Task: estimate the HSE result for Zn$_7$Mg$_4$O$_{11}$ (Cc).
Answer: calculated band gap 3.43 eV

Task: estimate the r²SCAN result for Ti$_{40}$CuC$_{10}$N$_{25}$ (C2/m) (nonmagnetic calculation).
Answer: calculated band gap 0.00 eV

Task: estimate the HSE result for Sn$_3$Si$_2$Te$_6$ (R$\bar{3}$c).
Answer: calculated band gap 1.33 eV

Q: What does r²SCAN give for anti-Ruddlesden-Popper Ba$_4$Sb$_2$O?
A: The calculated band gap is 0.97 eV.

Q: What does HSE give for Cd$_2$Ca$_3$O$_5$ (C2/m)?
A: The calculated band gap is 3.16 eV.

Q: What does DD-r2SCANH with spin-orbit coupling give for WTeSe (P6$_3$mc)?
A: The calculated band gap is 1.15 eV.

Task: estimate the HSE result for NdThGeTaO$_8$ (I$\bar{4}$) (remark: 4f levels left out).
Answer: calculated band gap 5.89 eV

Task: estimate the r²SCAN result for ReMo$_3$Si$_8$ (P3$_2$21).
Answer: calculated band gap 0.00 eV